Calculations on interstitial C in Nb2N (P-31m) (another low site, C takes a site of N and pushes that atom out, C next to 6 Nb, host N displaced off the lattice sites, 0.03 Å from the nearest ideal N site) with RPBE on rescaled r2SCAN geometries (remark: not checked against measurements; the lowest interstitial has a host atom off its site, which may take a high barrier to reach) yield a site energy relative to the r2SCAN minimum, C surrounded by 6 Nb with displaced host N, ZPE-uncorrected of 0.06 eV.
Calculations on a Zn atom (bonded to 5 O at 2.04 to 2.12 Å) in amorphous In-Zn oxide (In:Zn = 1:3) (defect-free, quenched sample 7) with r²SCAN (remark: such values missed their lab check; a learned potential made the glass) yield a nuclear quadrupole coupling constant C_Q of ⁶⁷Zn of 11.5 MHz and an EFG tensor asymmetry of 0.39.
Calculations on Ru(Me-amd)2(CO) adsorbed on Al/Ru-terminated RuAl(110) (Me-amd: N,N'-dimethylacetamidinate) with rev-vdW-DF2 yield a q$_{ads}$ (Bader) of -1.81 e, a ΔΦ$_{ads}$ at an area of 1.77 nm² per adsorbate of -0.83 eV and a highest adsorbate normal-mode frequency (harmonic approximation) of 3082 1/cm.
Calculations on a Sc$_{Hf}$-Cu$_{i}$ pair in monoclinic hafnium oxide (charge +1, spin 1/2, about C1 symmetry, nucleus: O with 1 Cu at 1.93 Å and 3 Hf at 2.15 to 2.21 Å, 1.93 Å from the atom with the most spin) with HSE06 yield a spin-up minus spin-down p occupation in the atom's PAW sphere of 0.073 electrons.